| formula | symmetry | case | theory | result | expt. |
|---|---|---|---|---|---|
| CoAlGe | P4_2/mmc | - | MACE-MPA-0 (machine-learned potential) | volume per atom 14.8 Å³/atom | - |
| Li3SeH | Pm-3m | (111)-plane biaxial strain: +1% | PET-OMat-S+D3(BJ) (machine-learned potential) | volume per atom 11.4 Å³/atom | - |
| IrMn | P4/mmm | (001)-plane biaxial strain: +1.5% | hybrid DFT (HSE06) | calculated VBM–CBM gap 0.00 eV | - |
| Al4SnGeTe2 | I-4 | uniaxially strained by -1.2% along [110] | MACE-MPA-0 (machine-learned potential) | volume per atom 28.8 Å³/atom | - |
| K2CrAs2O8 | Pba2 | - | PBE+U | formation energy -1.92 eV/atom | - |
| CaIrIn2 | Cmcm | - | optPBE-vdW | DOS within ~0.2 eV of E_F 0.462 states/eV per atom | - |
| tellurium | P3_121 | sheared by +1.8% between the [11-20] and [1-100] axes | DFT-LDA | calculated VBM–CBM gap 0.39 eV | unstrained Te (P3121): band gap = 0.33 eV (298 K) |
| In2Fe2STe3 | P3m1 | - | r2SCAN+D3(BJ) | DOS within ~0.2 eV of E_F 0.267 states/eV per atom; spin polarization near the Fermi level 80.42 %; highest spin magnetic moment among all atomic sites 2.928 μB | - |
| copper(II) tantalate | P-42_1m | - | SevenNet-l3i5 (machine-learned potential) | volume per atom 11.7 Å³/atom | - |
| NaVN2 | Fd-3m | - | RPA@r2SCAN | formation energy -0.38 eV/atom | - |
| LaGaN2 | P3_121 | uniaxially strained by -1.2% along [0001] | DD-r2SCANH | calculated VBM–CBM gap 4.06 eV | - |
| NbTaInC | P-3m1 | - | hybrid DFT (HSE06) | calculated VBM–CBM gap 0.00 eV | - |
| TaZn7 | Fm-3m | uniaxially strained by +3% along [111] | HSEsol | DOS within ~0.2 eV of E_F 0.184 states/eV per atom | - |
| BaPd2Te4 | P2_1/m | - | hybrid DFT (HSE06) | formation energy -0.90 eV/atom | - |
| oxygen | Cmme | - | optB88-vdW | volume per atom 11.7 Å³/atom | - |
| Au2CdPbS4 | Pmn2_1 | - | DFT (r2SCAN) | volume per atom 25.1 Å³/atom | - |
| BaAg2SiSe2Te2 | Fmm2 | uniaxially strained by +3% along [001] | hybrid DFT (HSE06) | distance from silicon to the furthest atom in its first coordination sphere 2.513 Å; mean lateral strain ε_lat -0.826 % | - |
| hafnium molybdate | P-3m1 | - | HSE06+D3 | m_e* 0.83 m₀ | - |
| LaInSe2 | Pm | - | DFT (PBEsol) | formation energy -1.39 eV/atom | - |
| In4AlN4As | R3m | - | DFT (r2SCAN) | volume per atom 16.6 Å³/atom | - |
| NaAg3HfTe4 | P-43m | +2.4% uniaxial strain along [001] | DFT (PBEsol) | volume per atom 31.3 Å³/atom | - |
| ReMoPAs3 | Cm | - | DFT (r2SCAN) | DOS within ~0.2 eV of E_F 0.435 states/eV per atom | - |
| RuRh4Ni5 | P3m1 | (0001)-plane biaxial strain: +0.75% | DFT (PBEsol) | net spin moment 0.38 μB/atom | - |
| BaCa2CdSi2O8 | P-3m1 | - | SCAN | calculated E_g^dir 4.731 eV | - |